* Os (P63/mmc), at 3 GPa: PBEsol ab-plane electron-phonon resistivity at room temperature 7.760 μΩ·cm, c-axis ρ$_e$-ph at room temperature 5.210 μΩ·cm, electron-phonon coupling constant λ 0.405, electron mean free path at room temperature 8.950 nm [experiment: Os (P63/mmc) at ambient pressure: resistivity 9.66 μΩ cm (273 K), electron–phonon coupling constant 0.39 (by McMillan's formula, from Tc and Debye temperature, mu* = 0.13); Os (hexagonal, P63/mmc) at ambient pressure: resistivity 9.52 μΩ cm]
* Ru$_3$Ir (P$\bar{6}$m2): PBEsol ab-plane electron-phonon resistivity at room temperature 7.079 μΩ·cm, c-axis ρ$_e$-ph at room temperature 8.134 μΩ·cm, electron-phonon coupling constant λ 0.403, electron mean free path at room temperature 7.791 nm